Calculated properties

Q: What does r²SCAN+rVV10 give for a Si atom (bonded to 3 O and C) of intact adsorbed Si(nPr)(OMe)3 on bare Mo(110) (coverage 0.65 per nm²) (remark: at best metastable, as a reacted form is lower)?
A: The shortest bond length Si-O is 1.65 Å, the longest bond length Si-O is 1.66 Å, the bond length Si-C is 1.86 Å and the height above the adsorbate-free surface's top heavy atom is 3.0 Å.